Calculated properties

At the PBEsol+SOC level, Fe2Pd4CuPt [Cmmm] (remark: doubtful: it includes the strain energy of another functional's geometry) shows an E_mix (ref. FePd2Cu and FePd2Pt, both I4/mmm) of 4.754 meV atom⁻¹.